Calculated properties

When a film, in (110) orientation, of AlAs (≈8 Å thick, As → P substitution at the outermost As sites) is calculated with DFT-PBEsol, the electron affinity is 4.4 eV.

We ran hybrid DFT (HSE06) on the (11-20) surface of Mg3ZnO4 (space group R-3m) (6.0 Å film) and found that its electron affinity is 2.9 eV.

When a two-dimensional crystal of Bi<sub>5</sub>SbTe<sub>2</sub>Se<sub>7</sub> is calculated with DFT (r2SCAN), the electron affinity is 4.9 eV.

When a film, in (110) orientation, of CuCl (≈9 Å thick, Cl → Br substitution at the outermost Cl sites) is calculated with DFT-PBEsol, the electron affinity is 4.1 eV.

When a gallium atom occupying a chromium lattice site (Ga<sub>Cr</sub>) in a sheet of GeCrTe<sub>3</sub> (substitution level 1/6) is calculated with hybrid DFT (HSE06), the electron affinity is 4.3 eV.

We ran DFT-PBE on ordered Sc<sub>0.5</sub>Al<sub>0.5</sub>N(11-20) (space group R-3m) (thickness t = 4.6 Å) and found that its electron affinity is 3.4 eV.

We ran PBE+D3(BJ) on a two-dimensional crystal of BiSbSe<sub>3</sub> (space group R3m) (layer number N = 1) (remark: doubtful) and found that its electron affinity is 4.9 eV.

When alpha-LiGaO<sub>2</sub>(11-20) (space group R-3m) (thickness t = 8.7 Å) is calculated with HSE06@PBE, the electron affinity is 3.0 eV.